Computed values

V_Te in magnesium cadmium telluride MgCd2Te3 (Cc) (4a (0.37, 0.08, 0.12), allowed μi giving the lowest defect ΔHf) was studied in r2SCAN+rVV10 with HSE06 band edges (remark: further charges may be stable), where its formation energy with Fermi level at valence band top (charge +2) equals 0.05 eV, its formation energy with Fermi level at valence band top (charge 0) equals 2.04 eV, its formation energy with Fermi level at valence band top (charge -1) equals 3.89 eV, its formation energy with Fermi level at valence band top (charge -2) equals 5.72 eV and its formation energy with Fermi level at valence band top (charge -3) equals 8.67 eV.
Within r2SCAN with HSE06 band edges, I on Se's site in CuAuSe4 (P21/m) (site 2e at 0.65 0.25 0.07, in the growth that favours it most) (remark: further charges may be stable) is found to have a formation energy with Fermi level at valence band top (charge +1) of 1.33 eV and a formation energy with Fermi level at valence band top (charge 0) of 1.79 eV.
F_Te in rubidium terbium scandium telluride Rb2TbScTe4 (P2/m) (Wyckoff 2m, x = 0.24, y = 0, z = 0.7, optimal growth conditions for forming this defect) was studied in r2SCAN+rVV10 with HSE06 band edges, where its formation energy with Fermi level at valence band top (charge +1) equals -0.29 eV and its formation energy with Fermi level at valence band top (charge 0) equals 1.37 eV.
Al_Sn in AgCuZnSnTe4 (I-4) (at the chemical potential limit most favorable to the defect) was studied in r2SCAN+rVV10 with HSE06 band edges, where its formation energy with Fermi level at valence band top (charge 0) equals 0.29 eV and its formation energy with Fermi level at valence band top (charge -1) equals 0.35 eV.